{"formula": "molybdenum phosphide (MoP)", "sg": "P-6m2", "case": "suspended (0001)-oriented film, 4.93 nm in thickness,, 31 atomic layers thick, Mo-terminated top and bottom, current in the [1-100] direction at 300 K", "xc": "PBEsol + non-self-consistent spin-orbit coupling on rescaled r2SCAN geometries", "remark": "not checked against measurements", "Sharvin conductance per width GSh/W at a Fermi-level offset of -0.2 eV [G₀/nm]": 38.2, "Sharvin conductance per width GSh/W at a Fermi-level offset of -0.1 eV [G₀/nm]": 38.6, "Sharvin conductance per width GSh/W at a Fermi-level offset of +0.1 eV [G₀/nm]": 36.5, "Sharvin conductance per width GSh/W at a Fermi-level offset of +0.2 eV [G₀/nm]": 35.6}